With r²SCAN, we obtain for a Ca4Ru2O9(100) slab (P21/c, No. 14) (half a plane of Ca termination above O and Ca) a moment within spheres of topmost atoms (Ru) of 1.37 μB.
With r2SCAN+U, we obtain for a NbVO4(010) slab (C2/m, No. 12) (half a plane of NbVO4 termination above NbVO4) a filled surface states above valence top of 0.22 eV, an empty surface states below conduction bottom of 0.19 eV and a tensile surface stress averaged over directions of 2.3 N/m.
Calculations on an AuBe(100) slab (P213, No. 198) (AuBe termination above AuBe) with r²SCAN yield a surface energy of 1.1 J/m².
With r2SCAN with HSE06 band edges, we obtain for nitrogen at the oxygen position in MgSe2O5 (magnesium diselenite) (Pbcn, No. 60) (on the 4c site with fractional coordinates (0, 0.43, 0.25)) a zero phonon line (electron capture at charge 0) of 2.99 eV, a relaxation energy (electron capture at charge 0) of 0.66 eV, a mean phonon energy (electron capture at charge 0) of 67 meV, a lower bound on the Huang Rhys factor (electron capture at charge 0) of 9.9, a classical barrier to nonradiative capture (electron capture at charge 0) of 2.04 eV and an emission peak if radiative (electron capture at charge 0) of 2.33 eV.